Simulation summary

PBEsol predicts that zinc-blende MgSe [F-43m] (+3% biaxial strain in the (001) plane) has a static relative permittivity of 7.
LDA predicts that InAlSe2Te [Cm] (remark: doubtful: it includes the strain energy of another functional's geometry) has a formation energy from the elements of -0.5 eV/atom.
PBE0-1/3 predicts that C40 CrSi2 [P6222] has a calculated band gap of 2.8 eV. Experimentally, CrSi2 (P6222) has a band gap of 0.35 eV (C40, single crystal).
LDA predicts that Fe2 Ni3 Pt1 [P4/mmm] (remark: doubtful: it includes the strain energy of another functional's geometry) has a formation energy from the elements of 0.0 eV/atom.
MS-PBEl predicts that ScInS2 [R-3m] has an electron effective mass m* of 0.81 m₀.
HSE06 gives Mg1 Zr3 [Cmcm] a formation energy from the elements of 0.1 eV/atom.
DD-PBE0 gives Al1 B1 N2 [R3m] a calculated lowest direct bandgap of 5.673 eV.
DD-r2SCANH predicts that Cu1 Gd1 O2 [P6_3/mmc] has a net magnetic moment μ of 1.8 μB per atom.